Computed values

Compound	Space group	Method	Result
tetragonal N$_2$O$_7$W	P$\bar{4}$2$_1$m	r2SCAN+rVV10	calculated direct gap E$_g$^dir 0.94 eV
cubic KSrSb (potassium strontium antimonide)	F$\bar{4}$3m	hybrid DFT (HSE06)	calculated direct gap E$_g$^dir 2.17 eV
VF3	R-3c	r2SCAN+U+rVV10	calculated direct gap E$_g$^dir 0.89 eV
orthorhombic ScGa$_2$N$_3$ (scandium gallium nitride)	Imm2	DFT (r2SCAN)	calculated direct gap E$_g$^dir 1.64 eV
trigonal SnV$_2$O$_6$ (tin vanadium oxide)	P321	DFT (r2SCAN)	calculated direct gap E$_g$^dir 0.16 eV; bandgap calculated with spin–orbit coupling (SOC) 0.16 eV
tetragonal BeGeLi$_2$O$_4$	I$\bar{4}$	hybrid DFT (HSE06)	calculated direct gap E$_g$^dir 6.56 eV
orthorhombic MgBeS$_2$ (magnesium beryllium sulfide)	Pmn2$_1$	r2SCAN+rVV10	calculated direct gap E$_g$^dir 3.17 eV
monoclinic Zn$_2$InCrS$_5$ (zinc indium chromium sulfide)	Pc	r2SCAN+rVV10	calculated direct gap E$_g$^dir 1.62 eV
monoclinic Mg$_3$S$_9$Sb$_4$	C2/m	hybrid DFT (HSE06)	calculated direct gap E$_g$^dir 1.42 eV
GaRuO3	P-1	DFT (r2SCAN)	calculated direct gap E$_g$^dir 0.14 eV
monoclinic O$_5$PV$_2$	C2/c	PBE0	calculated direct gap E$_g$^dir 2.90 eV; density ρ 3.97 g/cc; energy above the convex hull of competing phases -24 meV per atom
orthorhombic AgNbS$_4$Si	Pnma	r2SCAN+rVV10	calculated direct gap E$_g$^dir 0.45 eV